Simulation summary

r2SCAN on HSE06 geometries run on diamond cubic Si (Fd-3m), Pt on Si's site next to interstitial C, charge -1, spin 1/2, about Cs symmetry, nucleus: Si with 1 C at 1.87 Å, 3 Si at 2.30 to 2.51 Å and 1 Pt at 2.40 Å, 1.87 Å from the atom with the most spin, mean of 2 alike (remark: the isotropic part lacks core polarization) finished: isotropic ²⁹Si hyperfine coupling a = 24.7 MHz, axial ²⁹Si hyperfine coupling b (A∥ = a + 2b) = -0.91 MHz
PBEsol on HSE06 geometries run on 4H-carborundum (P6_3mc, no. 186), N_C–B_C center, 4H polytype, charge +1, spin 1/2, on the hexagonal site of C and the quasi-cubic site of C, about C1 symmetry, nucleus: Si with 3 C at 1.87 to 1.91 Å and 1 B at 1.98 Å, 1.98 Å from the atom with the most spin (remark: the isotropic part lacks core polarization) finished: isotropic ²⁹Si hyperfine coupling a = -3.26 MHz, axial ²⁹Si hyperfine coupling b (A∥ = a + 2b) = -7.58 MHz
r2SCAN on HSE06 geometries run on α-quartz silicon(IV) oxide, N_O–N_O center, charge +1, spin 1/2, about C1 symmetry, nucleus: Si with 3 O at 1.59 to 1.62 Å and 1 N at 1.85 Å, 2.79 Å from the atom with the most spin (remark: the isotropic part lacks core polarization) finished: isotropic ²⁹Si hyperfine coupling a = 19.2 MHz, axial ²⁹Si hyperfine coupling b (A∥ = a + 2b) = 0.55 MHz
r2SCAN on HSE06 geometries run on β-trisilicon tetranitride, V_N–P_Si center, charge -1, spin 1/2, on the N site with 3 Si at a mean 1.74 Å, about C1 symmetry, nucleus: Si with 4 N at 1.73 to 1.74 Å, 5.03 Å from the atom with the most spin (remark: this charge is never the stable one; the isotropic part lacks core polarization) finished: isotropic ²⁹Si hyperfine coupling a = -51.4 MHz, axial ²⁹Si hyperfine coupling b (A∥ = a + 2b) = -2.58 MHz
DD-PBE0 on HSE06 geometries run on zinc-blende SiGe (F-43m), B on Ge's site next to a vacancy of Si, an ordered alloy, charge -1, spin 1, about C3v symmetry, nucleus: Si with 4 Ge at 2.40 to 2.42 Å, 2.42 Å from the atom with the most spin, mean of 6 alike (remark: the ground state is unsure; the isotropic part lacks core polarization) finished: isotropic ²⁹Si hyperfine coupling a = -14.1 MHz, axial ²⁹Si hyperfine coupling b (A∥ = a + 2b) = -3.05 MHz